Computed values

Be4B (P4/nmm) by r²SCAN => absorption cross section per particle volume (C_abs/V) for a small sphere immersed in water, 400 to 700 nm 21 μm²/μm³, absorption cross section per particle volume (C_abs/V) for a small sphere immersed in water, 700 to 1350 nm 6.6 μm²/μm³
SrAgGa2 (Cmcm) by r²SCAN => hyperbolic bandwidth 0.00 eV, ⟨ε_2^inter⟩ (800–2500 nm) 36
monoclinic Hf2Nb3Si4 (P2_1/c) by r²SCAN => Fermi-level density of states g(E_F) in the presence of SOC 0.32 per eV per atom, cohesive energy including spin-orbit coupling 6.39 eV/atom
tetragonal YNiSi (I4_1md) by r²SCAN => V_zz at the Si nucleus 2.37 ×10²¹ V/m², η of the EFG at Si 0.46